Simulation summary

We ran DD-PBE0 on an interstitial H2 molecule in amorphous In-Zn oxide (In:Zn = 5:1) (mean over sites beside voids, Fermi level at the conduction band minimum, against H2 gas) (remark: a learned potential made the glass; not checked against measurements) and found that its formation energy of molecular H2 (q = 0) is 0.23 eV.

When F on O's site in amorphous In-Ga-Zn oxide (In:Ga:Zn = 1:4:1) (at an O site originally bonded to Ga at 1.83 Å, Ga at 1.87 Å, Ga at 1.97 Å, Fermi level at the conduction band minimum, against ½F2 and ½O2) is calculated with DD-PBE0 (remark: a learned potential made the glass; not checked against measurements; one site in one model; the ion has left its site, so it's more like an interstitial near a neutral vacancy), the energy of formation for charge state -1 is 0.33 eV.

When CH2C(O)CHC(CH)O on CO-precovered Ru(0001) (3.9 CO/nm²) (A = 1.02 nm²) is calculated with rev-vdW-DF2 (remark: this method missed its lab check on clean surfaces), the energy of formation from CH4(g), H2O(g) and H2(g) is 4.83 eV and the weakening of adsorption relative to the clean surface (positive if weaker) is 0.14 eV.

We ran RPBE//rev-vdW-DF2 on Mo(N(CH3)2)2 adsorbed on Si-terminated Mo3Si(110) (remark: the same calculation in rev-vdW-DF2 missed its lab check) and found that its formation energy (reference phases: Mo(s), CH4(g), NH3(g), H2(g)) is 4.60 eV.